Calculated properties

| compound | system | functional | remark | result |
|---|---|---|---|---|
| diamond cubic Si | (O<sub>i</sub> + Al<sub>Si</sub>) complex, charge +1, atom: O with 1 Al at 1.79 Å and 2 Si at 1.81 Å, part of the defect | r²SCAN ΔSCF | such values missed their lab check; one k-point can split like atoms by about 0.3 eV | core-level O 1s binding-energy shift (relative to interstitial O at charge 0) 1.60 eV; initial-state part of the O 1s shift (relative to interstitial O at charge 0) 2.03 eV; final-state (screening) part of the O 1s shift (relative to interstitial O at charge 0) -0.43 eV |
| amorphous Al2O3 with 7.2 F per nm² | O atom (bonded to H and C; donating an H bond to F) of intact adsorbed acetylacetone (enol), coverage 0.90 per nm² | PBEsol ΔSCF on r²SCAN+rVV10 geometries | not checked against measurements; one small patch, and a learned potential made the glass; the surface is metastable, as it has a lower form | core-level O 1s binding-energy shift (relative to O bonded to H and C in gaseous Hacac) 1.05 eV |
| monoclinic ZrO<sub>2</sub> | (V<sub>O</sub> + C<sub>O</sub>) complex, charge -2, on the O site with 4 Zr at 2.15 to 2.27 Å, atom: O with 3 Zr at 2.00 to 2.18 Å, 2.6 Å from the defect | PBEsol ΔSCF on r²SCAN geometries | such values missed their lab check | core-level O 1s binding-energy shift (relative to the same site in the perfect crystal) -0.63 eV; core-level O 1s binding-energy shift (relative to the mean over O's sites in the perfect crystal) -0.85 eV |
| non-crystalline In–Ga–Zn oxide with [In]:[Ga]:[Zn] = 3:1:2 | O atom (neighbours Zn at 2.02 Å (which has 4 O), Ga at 2.10 Å (5 O), In at 2.22 Å (6 O), In at 2.24 Å (6 O)), defect-free, melt-quenched sample 2 | r²SCAN ΔSCF | not checked against measurements; a learned potential made the glass | core-level O 1s binding-energy shift (relative to its element's mean in the defect-free film) -0.18 eV |
| TiN(111), with a full layer of O in the places of the next N, and H on one O in three | O atom (bonded to O, and to Ti of the surface; accepting an H bond from O; one of 2 alike) of intact adsorbed O3, coverage 1.08 per nm² | r²SCAN ΔSCF on r²SCAN+rVV10 geometries | not checked against measurements; an idealized termination; at best metastable, as a reacted form is lower; a bond of the surface opens | core-level O 1s binding-energy shift (relative to O bonded to O in gaseous O3, after adding the adsorbate-free surface's work function) -6.91 eV; initial-state part of the O 1s shift (relative to O bonded to O in gaseous O3, after adding the adsorbate-free surface's work function) -2.42 eV; final-state (screening) part of the O 1s shift (relative to O bonded to O in gaseous O3, after adding the adsorbate-free surface's work function) -4.49 eV |
| am-InGaZnO<sub>4</sub> | O atom (neighbours Ga at 1.81 Å (which has 4 O), Ga at 1.82 Å (4 O), Zn at 1.96 Å (4 O)), defect-free, melt-quenched sample 3 | r²SCAN ΔSCF | not checked against measurements; a learned potential made the glass | core-level O 1s binding-energy shift (relative to its element's mean in the defect-free film) 0.29 eV |
| non-crystalline In–Ga–Zn oxide with [In]:[Ga]:[Zn] = 10:1:1 | O atom (neighbours In at 2.11 Å (which has 6 O), In at 2.12 Å (6 O), In at 2.14 Å (5 O), In at 2.32 Å (6 O); 3.54 Å from the defect) at an O vacancy (charge +2; the missing O was bonded to 3 In; nearest metals In at 1.9 Å, In at 2.2 Å, In at 2.6 Å, In at 3.5 Å and In at 3.7 Å) | LAK ΔSCF on r²SCAN geometries | not checked against measurements; a learned potential made the glass; the structure isn't a minimum in HSE06; includes a lasting rearrangement of the glass; without the cell's charged background, about 0.2 eV higher per unit of positive charge | core-level O 1s binding-energy shift (relative to its element's mean in the defect-free film) 0.41 eV |
| SiO<sub>2</sub> on 4H-SiC(0001) and (000-1) | O atom (bonded to 1 H at 0.96 Å and 1 Si at 1.60 Å with an angle of 119°; 4.8 Å from the defect's centre; 3.5 Å into the amorphous SiO2 from the interface at the Si face (0001) of 4H-SiC) at an O vacancy (charge 0; 3.8 Å into the amorphous SiO2 from the interface at the C face (000-1) of 4H-SiC) in a stack | HSE06 ΔSCF | atoms' shifts narrowly missed their lab check; one small model of the interface | core-level O 1s binding-energy shift (relative to the same atom without the defect) 0.13 eV |
| clean Co(0001) | O atom (bonded to Mo, and to 3 Co of the surface) of intact adsorbed MoO2Cl2, adsorption density 1.19 nm⁻² | PBEsol ΔSCF on r²SCAN+rVV10 geometries | not checked against measurements; partly dissociated, with a bond stretched by over 18%; at best metastable, as a reacted form is lower | core-level O 1s binding-energy shift (relative to O bonded to Mo in gaseous MoO2Cl2, after adding the adsorbate-free surface's work function) -2.60 eV |
| Si<sub>0.75</sub>Ge<sub>0.25</sub>(001) channel strained to Si with HfO<sub>2</sub>/SiO<sub>2</sub> as gate dielectric | O atom (bonded to 2 Si at 1.67 to 1.69 Å and 1 Hf at 2.49 Å; 0.6 Å into the amorphous SiO2 from the SiO2/HfO2 interface nearest the channel's lower face) in a stack | PBEsol ΔSCF on HSE06 geometries | atoms' shifts narrowly missed their lab check; one small model of the interface; the alloy is an ordered stand-in | core-level O 1s binding-energy shift (relative to the mean line inside the amorphous SiO2 on the channel's upper face) 0.50 eV; initial-state part of the O 1s shift (relative to the mean line inside the amorphous SiO2 on the channel's upper face) 0.73 eV; final-state (screening) part of the O 1s shift (relative to the mean line inside the amorphous SiO2 on the channel's upper face) -0.23 eV |
| baddeleyite-type HfO<sub>2</sub> | C<sub>O</sub>, charge +4, on the O site with 3 Hf at 2.04 to 2.14 Å, atom: O with 1 C at 1.31 Å and 3 Hf at 2.22 to 2.59 Å, 1.3 Å from the defect | r²SCAN ΔSCF | such values missed their lab check | core-level O 1s binding-energy shift (relative to the same site in the perfect crystal) 4.04 eV; core-level O 1s binding-energy shift (relative to the mean over O's sites in the perfect crystal) 3.80 eV; initial-state part of the O 1s shift (relative to the same site in the perfect crystal) 3.70 eV; final-state (screening) part of the O 1s shift (relative to the same site in the perfect crystal) 0.34 eV |
| non-crystalline In–Ga–Zn oxide with [In]:[Ga]:[Zn] = 3:1:1 | O atom (of a hydroxyl; neighbours Zn at 1.97 Å (which has 4 O), In at 2.20 Å (6 O); H at 0.988 Å; 0.99 Å from the defect) at interstitial H (charge +1; as a hydroxyl; nearest metals Zn at 2.4 Å, In at 2.6 Å, Ga at 2.7 Å, In at 3.1 Å and In at 3.1 Å) | HSE06 ΔSCF on r²SCAN geometries | a learned potential made the glass; without the cell's charged background, about 0.2 eV higher per unit of positive charge | core-level O 1s binding-energy shift (relative to its element's mean in the defect-free film) 0.59 eV |
| monoclinic HfO2(010) between TiN(001) electrodes | O atom (bonded to 3 Hf at 2.04 to 2.16 Å; 3.1 Å from the defect's centre; 4.4 Å into the monoclinic HfO2(010) from the electrode's outer plane) at N on O's site (2.1 Å into the monoclinic HfO2(010) from the electrode's outer plane) in a stack | PBEsol ΔSCF on r²SCAN geometries | atoms' shifts narrowly missed their lab check; one small model of the interface; the stack has a lower, rebuilt form; includes a wider rearrangement of the stack; atoms move off their sites; the shift's zero is unsure by a few tenths of an eV | core-level O 1s binding-energy shift (relative to the mean line 3 to 5.5 Å from the metal in the monoclinic HfO2(010) without the defect) 0.70 eV; initial-state part of the O 1s shift (relative to the mean line 3 to 5.5 Å from the metal in the monoclinic HfO2(010) without the defect) 0.69 eV; final-state (screening) part of the O 1s shift (relative to the mean line 3 to 5.5 Å from the metal in the monoclinic HfO2(010) without the defect) 0.01 eV |
| non-crystalline In–Ga–Zn oxide with [In]:[Ga]:[Zn] = 1:3:2 | O atom (neighbours Ga at 1.87 Å (which has 3 O), Ga at 2.00 Å (5 O), Ga at 2.01 Å (5 O), In at 2.42 Å (6 O); 2.38 Å from the defect) at an O vacancy holding one H (charge +1; as H on metal; the missing O was bonded to 3 Ga; nearest metals Ga at 1.7 Å, Ga at 2.0 Å, Ga at 2.2 Å, Ga at 3.5 Å and Ga at 3.5 Å) | HSE06 ΔSCF on r²SCAN geometries | not checked against measurements; a learned potential made the glass; without the cell's charged background, about 0.2 eV higher per unit of positive charge | core-level O 1s binding-energy shift (relative to its element's mean in the defect-free film) 1.19 eV |
| bare Mo(110) | O atom (bonded to C, and to 2 Mo of the surface; one of 2 alike) of intact adsorbed CO2, coverage 0.89 per nm² | PBEsol ΔSCF on r²SCAN+rVV10 geometries | not checked against measurements; at best metastable, as a reacted form is lower | core-level O 1s binding-energy shift (relative to O bonded to C in gaseous CO2, after adding the adsorbate-free surface's work function) -5.45 eV |
| α-cristobalite SiO2(101) with 4.9 single silanols per nm² | O atom (in CH4GaO; bonded to H and Ga; accepting an H bond from O) of the adsorbed product of the step O-GaMe2* + H2O → O-GaMe(OH)* + CH4 (earlier: GaMe3 binds at O-H and loses Me as CH4), coverage 0.61 per nm² | HSE06 ΔSCF on r²SCAN+rVV10 geometries | not checked against measurements; the product may have lower forms | core-level O 1s binding-energy shift (relative to O bonded to 2 H in gaseous H2O) -2.23 eV |
| non-crystalline In–Ga–Zn oxide with [In]:[Ga]:[Zn] = 1:1:2 | O atom (neighbours Ga at 1.91 Å (which has 3 O), Zn at 2.11 Å (4 O), In at 2.12 Å (5 O), In at 2.31 Å (6 O); 2.36 Å from the defect) at an O vacancy (charge 0; the missing O was bonded to 1 In, 1 Ga and 1 Zn; nearest metals Ga at 1.4 Å, In at 1.8 Å, Zn at 2.4 Å, Zn at 3.2 Å and Zn at 3.3 Å) | LAK ΔSCF on r²SCAN geometries | not checked against measurements; a learned potential made the glass | core-level O 1s binding-energy shift (relative to its element's mean in the defect-free film) -0.65 eV |
| amorphous In-Ga-Zn oxide (In:Ga:Zn = 1:2:1) | O atom (neighbours Ga at 1.84 Å (which has 4 O), Ga at 1.89 Å (4 O), In at 2.17 Å (5 O); 2.66 Å from the defect) at an O vacancy (charge 0; the missing O was bonded to 3 Ga; nearest metals Ga at 1.6 Å, Ga at 1.6 Å, Ga at 2.4 Å, Ga at 3.2 Å and Zn at 3.4 Å) | HSE06 ΔSCF on r²SCAN geometries | not checked against measurements; a learned potential made the glass | core-level O 1s binding-energy shift (relative to its element's mean in the defect-free film) 0.67 eV |
| amorphous In-Ga-Zn oxide (In:Ga:Zn = 2:1:3) | O atom (neighbours Ga at 1.86 Å (which has 4 O), Ga at 1.96 Å (5 O), In at 2.24 Å (6 O), Ga at 2.33 Å (5 O)), defect-free, quenched sample 1 | LAK ΔSCF on r²SCAN geometries | not checked against measurements; a learned potential made the glass | core-level O 1s binding-energy shift (relative to its element's mean in the defect-free film) 0.49 eV |
| non-crystalline In–Ga–Zn oxide with [In]:[Ga]:[Zn] = 4:2:3 | O atom (of a hydroxyl; neighbours In at 2.20 Å (which has 5 O), In at 2.25 Å (5 O); H at 0.972 Å; 0.97 Å from the defect) at an O vacancy holding two H (charge +2; as one H on metal and a hydroxyl; the missing O was bonded to 4 In; nearest metals In at 2.1 Å, In at 2.3 Å, In at 2.6 Å, In at 2.6 Å and In at 3.3 Å) | HSE06 ΔSCF on r²SCAN geometries | a learned potential made the glass; without the cell's charged background, about 0.2 eV higher per unit of positive charge | core-level O 1s binding-energy shift (relative to its element's mean in the defect-free film) 1.72 eV |
| atomistic model 3 of SiO<sub>2</sub> on the (001) surface of silicon | O atom (bonded to 2 Si at 1.66 Å with an angle of 155°; 1.8 Å from the defect's centre; at the interface) at a Si vacancy (charge +1; spin moment 1 μB; 0.6 Å into the Si from the interface) in a stack | HSE06 ΔSCF | atoms' shifts narrowly missed their lab check; one small model of the interface; the mean of any spin-split line; includes a wider rearrangement of the stack; atoms move off their sites; not converged with the cell's size | core-level O 1s binding-energy shift (relative to the mean line inside the amorphous SiO2 without the defect) -0.65 eV |
| indium gallium oxide (amorphous, 2 In per 1 Ga) | O atom (of those within 4 Å) whose 1s level changes most at interstitial H (charge -1) | r²SCAN ΔSCF | not checked against measurements; a learned potential made the glass; without the cell's charged background, about 0.2 eV higher per unit of positive charge; some sites include a lasting rearrangement of the glass; most sites probably have a lower form | core-level O 1s binding-energy shift (relative to its element's mean in the defect-free film, mean over 8 sites) -0.41 eV; core-level O 1s binding-energy shift (relative to its element's mean in the defect-free film, lowest of 8 sites) -0.88 eV; core-level O 1s binding-energy shift (relative to its element's mean in the defect-free film, highest of 8 sites) 0.08 eV |
| gallium zinc oxide (amorphous, 1 Ga per 5 Zn) | O atom (neighbours Ga at 1.81 Å (which has 5 O), Ga at 1.83 Å (4 O), Zn at 1.92 Å (4 O); 3.01 Å from the defect) at an O vacancy holding one H (charge -1; as H on metal; the missing O was bonded to 2 Ga and 1 Zn; nearest metals Ga at 1.7 Å, Zn at 1.8 Å, Ga at 2.5 Å, Zn at 3.1 Å and Zn at 3.3 Å) | r²SCAN ΔSCF | not checked against measurements; a learned potential made the glass; metals trap two of the electrons, and in HSE06 such forms are almost never as stable as charge +1; without the cell's charged background, about 0.2 eV higher per unit of positive charge | core-level O 1s binding-energy shift (relative to its element's mean in the defect-free film) -0.36 eV |
| bilayer of a-HfO<sub>2</sub> on top of a-SiO<sub>2</sub> | O atom (bonded to 1 Si at 1.64 Å and 2 Hf at 2.19 to 2.22 Å; 4.5 Å from the defect's centre; 0.9 Å into the amorphous HfO2 from the interface) at an O vacancy (charge 0; 3.1 Å into the amorphous SiO2 from the interface) in a stack | r²SCAN ΔSCF on HSE06 geometries | atoms' shifts narrowly missed their lab check; one small model of the interface | core-level O 1s binding-energy shift (relative to the same atom without the defect) -0.03 eV |